Calculated properties

Task: estimate the r2SCAN+rVV10 result for Mo(CO)6 adsorbed on a full inhibitor layer of 1-octanethiol (bound by OctSH → C8H17S* + ½ H2; 5.6 per nm²), less one molecule per cell, on bare TiN(100) (1.78 nm² cell) (remark: its electronic state is in doubt; the reference layer relaxed to a lower form).
Answer: d_min(O_molecule–H_inhibitor) 2.49 Å, height of the precursor Mo atom above the topmost heavy atom of the undisturbed layer 2.2 Å and net Bader charge of the adsorbed molecule -0.02 e

Q: What does r2SCAN+rVV10 give for MoO2Cl2 adsorbed on a full inhibitor layer of aniline (bound by aniline → C6H6N* + ½ H2; 3.7 per nm²) on clean copper (110) surface (1.08 nm² cell) (remark: it binds more strongly between the inhibitors)?
A: The d_min(O_molecule–H_inhibitor) is 2.28 Å, the height of the precursor Mo atom above the topmost heavy atom of the undisturbed layer is 0.3 Å and the net Bader charge of the adsorbed molecule is -0.34 e.

Task: estimate the r2SCAN+rVV10 result for MoO2Cl2 adsorbed on a full inhibitor layer of (dimethylamino)dimethyl(octyl)silane (bound by SiMe2(nOct)(NMe2) + H* → SiC10H23* + C2H7N; 2.7 per nm²) on a-Al2O3 with a surface OH coverage of 7.2 per nm² (1.11 nm² cell) (remark: one patch of a glass that a learned potential made; the slab has a lower form).
Answer: d_min(O_molecule–H_inhibitor) 2.52 Å, height of the precursor Mo atom above the topmost heavy atom of the undisturbed layer -3.2 Å and net Bader charge of the adsorbed molecule -0.03 e

Task: estimate the r2SCAN+rVV10 result for MoO2Cl2 adsorbed on a full inhibitor layer of aniline (bound by aniline → C6H6N* + H*; 1.7 per nm²) on bare a-HfO2 (1.19 nm² cell) (remark: one patch of a glass that a learned potential made).
Answer: d_min(O_molecule–H_inhibitor) 2.20 Å, shortest Cl–Hf distance between the molecule and the surface (Cl in the molecule, Hf in the surface) 2.67 Å, shortest Mo–O distance between the molecule and the surface (Mo in the molecule, O in the surface) 1.98 Å, height of the precursor Mo atom above the topmost heavy atom of the undisturbed layer -1.0 Å and net Bader charge of the adsorbed molecule -0.21 e